DFT results

Q: What does r2SCAN+rVV10 give for P substituting for As (4-fold site) in Ca2TiRh4As3 [P-4m2] (1 in 9)?
A: The density of states within about 0.4 eV of the Fermi level is 0.562 states/eV per atom.